PET-OMat-S (machine-learned potential) gives NbIrCoAl (space group P42/mmc) an elastic constant C44 of 89.38 GPa, a Poisson's ratio (Hill average) of 0.351, a longitudinal speed of sound in a polycrystal of 5.113 km/s, a transverse speed of sound in a polycrystal of 2.453 km/s and an elastic Debye temperature of 335.9 K.
PBEsol predicts that Sc4CPb2 (space group I4/mmm) has an elastic constant C44 of 23.06 GPa, a Poisson's ratio (Hill average) of 0.263, a longitudinal speed of sound in a polycrystal of 4.530 km/s, a transverse speed of sound in a polycrystal of 2.570 km/s and an elastic Debye temperature of 308.2 K.
PET-OMat-S (machine-learned potential) predicts that Ge2 Ni1 Pd2 W1 (space group P-4m2) has an elastic constant C44 of 0.58 GPa and a Poisson's ratio (Hill average) of 0.465.
PBEsol gives Co1 Cu1 P1 (space group F-43m) (at the lattice parameters of CoCuAs) an elastic constant C44 of 52.68 GPa, a largest spin moment on one atom of 0.000 μB, a Poisson's ratio (Hill average) of 0.293, a longitudinal speed of sound in a polycrystal of 5.025 km/s, a transverse speed of sound in a polycrystal of 2.719 km/s and an elastic Debye temperature of 378.8 K.